Simulation summary

When the (001) face of C₂CrSc₂ (C2/m, no. 12) (t_film = 22.0 Å) is calculated with vdW-DF3-opt1, the work function is 3.54 eV.
When a Zn-for-Ga substitution in BiGaO₆Te (P312, no. 149) (substitution level 1/6) is calculated with HSE06 (remark: doubtful: it includes the strain energy of another functional's geometry), the substitutional energy is 3.29 eV.
When a neutral Al-on-Ga antisite (4-fold site) in Ca2InGa3Al4 (P-4m2) (40-atom cell, from the pure elements) is calculated with r²SCAN, the formation energy E_f is 0.19 eV.
When Ni substituting for Co in TiCoSi (P-62m) (1 in 9) is calculated with PBEsol, the electronic DOS in a window of about ±0.4 eV centered on the Fermi energy is 0.714 states/eV per atom.
When a neutral Mo antisite on the Zr site in MoSeTe₃Zr (P3m1, no. 156) (vs. pure elements, 24 atoms/cell) is calculated with rVV10, the formation energy E_f is 2.20 eV.
When the (11-20) surface of ScSb (P63/mmc) (10.2 Å film) is calculated with r2SCAN+SOC (remark: doubtful), the electronic DOS in a window of about ±0.2 eV centered on the Fermi energy is 0.251 states/eV per atom.
We ran M06-SX on Ba₂Mg₂OP₂ (I4/mmm, no. 139) and found that its calculated Eg is 1.05 eV.
When a Rh-for-Cu substitution in Cu₂MgS₄Si (Pmn2₁, no. 31) (substitution level 1/8) is calculated with r²SCAN, the net spin magnetisation per cell is 2 μB and the largest atomic spin magnetic moment is 1.213 μB.
When the (112̄0) face of GaGeY (P3m1, no. 156) (t_film = 6.2 Å) is calculated with LDA (remark: doubtful: the cell's symmetry or starting geometry may have kept it from a lower structure), the work function is 4.34 eV.
We ran r²SCAN on a K-for-Ba substitution in B₃Ba₄N₆Sr (Im3̄m, no. 229) (substitution level 1/8) and found that its lattice parameter along the a axis is 7.992 Å, its mean dopant-site bond length (CN = 6) is 2.958 Å and its lattice volume change on a per-atom basis is -0.439 %.
We ran PET-MAD-S 1.6 (machine-learned potential) on a Ti-for-Nb substitution (next to 9 Nb and 5 Ta) in Nb₅Ta₂ (C2/m, no. 12) (substitution level 1/20) and found that its substitutional energy is 0.05 eV.
When the (110) face of CCr₃Ga (Cmcm, no. 63) (t_film = 10.9 Å) is calculated with PBEsol, the work function is 3.90 eV.
When a Ga-for-Si substitution in Hg₂SiTe₄ (I4̄, no. 82) (substitution level 1/5) is calculated with r²SCAN, the lattice parameter along the a axis is 6.140 Å, the lattice parameter c is 12.26 Å, the mean dopant-site bond length (CN = 4) is 2.630 Å and the lattice volume change on a per-atom basis is -0.048 %.
We ran HSE06 on the (101̄0) face of HfMo₂N₃ (P6₃22, no. 182) (t_film = 13.0 Å) (remark: doubtful: the differences between the cells may be largely numerical noise or rounding) and found that its work function is 3.24 eV.
When the (100) face of Ag₂In₃Sn₂ (C2/m, no. 12) (t_film = 8.3 Å) is calculated with r²SCAN, the work function is 4.05 eV.
We ran HSE06 on the (100) surface of Fe5Ni7 (C2/m) (15.8 Å film) and found that its calculated Eg is 0.00 eV.
When the (112̄0) face of CuOSZn (P3m1, no. 156) (t_film = 8.3 Å) is calculated with vdW-DF2, the electronic DOS in a window of about ±0.2 eV centered on the Fermi energy is 0.546 states/eV per atom.
We ran SevenNet-l3i5 (machine-learned potential) on neutral interstitial H in LuO₆Pb₂Sb (C2/m, no. 12) (vs. pure elements, 30 atoms/cell) (remark: doubtful: the cell's symmetry or starting geometry may have kept it from a lower structure) and found that its formation energy E_f is 2.17 eV.
We ran SOGGA on the (0001) face of Au₄NiSn₁₀ (R3̄m, no. 166) (t_film = 19.9 Å) and found that its work function is 4.00 eV.
When a Sn-for-Al substitution (site 2 of 5) in Al₅As₇In₂ (Cm, no. 8) (substitution level 1/15) is calculated with rev-vdW-DF2 (remark: doubtful: it includes the strain energy of another functional's geometry), the substitutional energy is 1.65 eV.
When CoFePd₂ (I4/mmm, no. 139) is calculated with r²SCAN, the electronic DOS in a window of about ±0.4 eV centered on the Fermi energy is 0.536 states/eV per atom, the spin polarisation of the electronic states near the Fermi level is -52.66 % and the largest atomic spin magnetic moment is 3.364 μB.
We ran PBEsol on the (100) face of C₂Mg (P4₂/mnm, no. 136) (t_film = 11.8 Å) and found that its calculated Eg is 1.86 eV.
When a neutral Co antisite on the Mn site in CoMnRhZn (F4̄3m, no. 216) (vs. pure elements, 32 atoms/cell) is calculated with PBEsol, the formation energy E_f is 0.45 eV.
When the (311) face of Cu₃Ge (Pm3̄m, no. 221) (t_film = 11.0 Å) is calculated with r2SCAN+SOC (remark: doubtful: it includes the strain energy of another functional's geometry), the surface energy per unit area is 1.30 J m⁻².